First-principles data

r²SCAN run on monoclinic LaTaN3 (Cm) finished: second-order elastic constant C11 = 196 GPa, second-order elastic constant C12 = 142 GPa, second-order elastic constant C13 = 37.0 GPa, second-order elastic constant C22 = 349 GPa, second-order elastic constant C23 = 155 GPa, second-order elastic constant C33 = 218 GPa
r2SCAN+rVV10 run on Y4Ni3Bi8 (P-4m2) finished: Y 4d PDOS at E_F (states/eV/Y atom) = 0.47, Ni 3d PDOS at E_F (states/eV/Ni atom) = 0.67, Bi 6s PDOS at E_F (states/eV/Bi atom) = 0.022, Bi 6p PDOS at E_F (states/eV/Bi atom) = 0.38
r²SCAN run on monoclinic La3Rh2Cu4 (C2/m) finished: average Bader volume of La = 21.9 Å^3, average Bader volume of Rh = 24.3 Å^3, average Bader volume of Cu = 18.2 Å^3
r2SCAN+rVV10 run on triclinic C5H5O3N (P-1) finished: 2p orbital population per C atom (occupied states) = 2.6, DOS-weighted average of E − E_VBM over occupied C 2p states = -4.63 eV, 1s orbital population per H atom (occupied states) = 0.6, DOS-weighted average of E − E_VBM over occupied H 1s states = -4.98 eV, 2p orbital population per O atom (occupied states) = 4.5, DOS-weighted average of E − E_VBM over occupied O 2p states = -4.20 eV
r²SCAN run on tetragonal La2Pd4Ga3Al (P-4m2) finished: interband ε_2 at 3 eV = 6.5, interband ε_2 at 5 eV = 6.0
r2SCAN+rVV10 run on monoclinic Cs2Pr2NpSe6 (C2/m) (remark: 4f levels left out) finished: energy above the hull (EAH) = 15 meV/atom, crystal density = 5.18 g/cm^3, net non-4f magnetic moment = 0.00 μB per formula unit
r²SCAN run on PtTi3S8 (R-3m) finished: r2SCAN gap without SOC = 0.32 eV
r²SCAN run on monoclinic Mn3NiAs4 (P2/m) finished: magnetic moment per atom = 1.21 μB per atom
r2SCAN+U+rVV10 run on CsV2Cl8 (C2/m) finished: magnetization = 0.10 T, spin polarization P at the Fermi energy = 100 %
r²SCAN run on rhombohedral AgAl6 (R-3) finished: ρλ along the worst axis = 8.25 ×10⁻¹⁶ Ω m²
HSE06 run on hexagonal GdHBr2 (P63/mmc) finished: calculated direct band gap = 4.60 eV
r²SCAN run on tetragonal BaRhSi3 (I4mm) finished: Ba 5d PDOS at E_F (states/eV/Ba atom) = 0.25, Rh 4d PDOS at E_F (states/eV/Rh atom) = 0.39, Si 3p PDOS at E_F (states/eV/Si atom) = 0.27